Computed values

When trigonal Ge₆Ni₂Ru in P-3m1 is calculated with DFT (LDA), the lowest zone-center optical phonon frequency (negative if imaginary) is 53.30 cm^-1.
When monoclinic Fe₃Ge₆HfMn₃ in P2 is calculated with PET-OMat-S (machine-learned potential), the lowest zone-center optical phonon frequency (negative if imaginary) is 73.87 cm^-1.
We ran SevenNet-l3i5 (machine-learned potential) on hexagonal CFNaO₃Zn in P-6m2 and found that its lowest zone-center optical phonon frequency (negative if imaginary) is -272.7 cm^-1.
We ran RPBE on alpha-AlLiO₂ (uniaxially strained by -1.5% along [0001]) and found that its lowest zone-center optical phonon frequency (negative if imaginary) is 235.8 cm^-1 and its direction-averaged optical dielectric constant is 3.102.
We ran SevenNet-l3i5 (machine-learned potential) on hexagonal AlBaF₂O₃P in P-62c (remark: doubtful: it relaxed to a cell whose proportions differ from the given one's by over 8%) and found that its lowest zone-center optical phonon frequency (negative if imaginary) is -525.7 cm^-1.
When In3ScN4 in P-43m (on the lattice of Y3ScN4) is calculated with DFT-PBE, the lowest zone-center optical phonon frequency (negative if imaginary) is 112.6 cm^-1.
We ran DFT-r2SCAN on tetragonal Ge₄Si₃Sn in P-4m2 (uniaxially strained by -1.6% along [001]) and found that its lowest zone-center optical phonon frequency (negative if imaginary) is 61.95 cm^-1.
When trigonal Mo₂S₂SeTe in P3m1 is calculated with PBE+D3(BJ), the lowest zone-center optical phonon frequency (negative if imaginary) is 32.80 cm^-1.
We ran SevenNet-l3i5 (machine-learned potential) on tetragonal Ge₂HfNi₂Pd in P4mm and found that its lowest zone-center optical phonon frequency (negative if imaginary) is 61.35 cm^-1.
We ran MACE-MPA-0 (machine-learned potential) on Cu6S4SeTe in P3m1 and found that its lowest zone-center optical phonon frequency (negative if imaginary) is 26.09 cm^-1.
When Ruddlesden-Popper O₄Sr₂Ti in I4/mmm (+1.5% biaxial strain parallel to (100)) is calculated with rigid-ion Morse (force field), the lowest zone-center optical phonon frequency (negative if imaginary) is 105.4 cm^-1.
When tetragonal NbO₆Sr₂Ti in P4/mmm (+3% biaxial strain parallel to (001)) is calculated with DFT-PBEsol, the lowest zone-center optical phonon frequency (negative if imaginary) is 58.53 cm^-1.
We ran PET-OMAD-S (machine-learned potential) on hexagonal Ga₂Sr in P6/mmm (uniaxially strained by -0.8% along [1-100]) and found that its lowest zone-center optical phonon frequency (negative if imaginary) is 80.96 cm^-1.
We ran SevenNet-0 (machine-learned potential) on trigonal AsCd₂Cl in P3m1 and found that its lowest zone-center optical phonon frequency (negative if imaginary) is 36.97 cm^-1.
We ran DFT-PBEsol on Tl3AsS3 in R3m (+2% biaxial strain in the (11-20) plane, other dimensions held) and found that its lowest zone-center optical phonon frequency (negative if imaginary) is 22.77 cm^-1.
We ran DFT-PBEsol on LiBiSe3 in R-3c and found that its lowest zone-center optical phonon frequency (negative if imaginary) is -94.06 cm^-1.
We ran DFT-PBEsol on orthorhombic AlB₂InP₄ in Amm2 and found that its lowest zone-center optical phonon frequency (negative if imaginary) is 57.01 cm^-1.
We ran SevenNet-0 (machine-learned potential) on GeHf5N8 in Pm and found that its lowest zone-center optical phonon frequency (negative if imaginary) is 70.53 cm^-1.
When rhombohedral N₅Sc₃Y₂ in R-3m is calculated with PET-OMat-S (machine-learned potential), the lowest zone-center optical phonon frequency (negative if imaginary) is 96.04 cm^-1.
When B20 CoGe in P2₁3 (external pressure of 2 GPa) is calculated with DFT (LDA), the lowest zone-center optical phonon frequency (negative if imaginary) is 148.0 cm^-1.
When Cu3TeS3Cl in R3m (-0.8% biaxial strain in the (10-10) plane) is calculated with DFT-PBE, the lowest zone-center optical phonon frequency (negative if imaginary) is 54.01 cm^-1.
We ran DFT-PBE on t-O₂Zr (-1.5% biaxial strain parallel to (001)) and found that its lowest zone-center optical phonon frequency (negative if imaginary) is 103.4 cm^-1, its direction-averaged optical dielectric constant is 5.463, its zero-frequency electronic refractive index (directional average) is 2.337 and its Δn (n_e − n_o) is -0.121. As measured, O2Zr (tetragonal, P42/nmc) has a refractive index of 2.05 (film, visible region, approximate). As measured, unstrained O2Zr (baddeleyite, P21/c) has a size of the birefringence of 0.07 (single crystal, at 589 nm). As measured, unstrained O2Zr (tetragonal, P42/nmc) has an electronic permittivity of 4.9 (average over directions).
When tetragonal CdMgTe₂ in P-4m2 (uniaxially strained by -1.2% along [001]) is calculated with DFT-PBEsol, the lowest zone-center optical phonon frequency (negative if imaginary) is 41.96 cm^-1.
When hexagonal MnO₃Sr in P6₃/mmc is calculated with DFT-PBE, the lowest zone-center optical phonon frequency (negative if imaginary) is -71.70 cm^-1.